{"formula": "Al3Pb", "sg": "Pm-3m", "xc": "DFT-PBEsol", "density [g/cc]": 5.784, "mean NN distance [angstrom]": 3.081, "lattice parameter a [angstrom]": 4.357, "average distance from Pb to its 12 nearest neighbors [angstrom]": 3.081, "average distance from Al to its 12 nearest neighbors [angstrom]": 3.081}
{"formula": "CuHg2GaTe3S", "sg": "P1", "xc": "DFT (r2SCAN)", "density [g/cc]": 6.880, "mean NN distance [angstrom]": 2.492, "lattice parameter a [angstrom]": 6.166, "lattice parameter b [angstrom]": 6.180, "c lattice constant [angstrom]": 7.376, "average distance from Te to its 4 nearest neighbors [angstrom]": 2.725}
{"formula": "Pb4MgSe5", "sg": "R-3m", "xc": "DFT (r2SCAN)", "density [g/cc]": 7.488, "mean NN distance [angstrom]": 2.999, "lattice parameter a [angstrom]": 4.260, "c lattice constant [angstrom]": 52.83, "average of the 6 shortest interatomic distances from the Pb site [angstrom]": 3.073}
{"formula": "ordered Cd0.6Hg0.4Se", "sg": "I-4m2", "xc": "DFT (r2SCAN)", "density [g/cc]": 6.461, "mean NN distance [angstrom]": 2.662, "lattice parameter a [angstrom]": 4.356, "c lattice constant [angstrom]": 30.70, "average of the 4 shortest interatomic distances from the Se site [angstrom]": 2.665}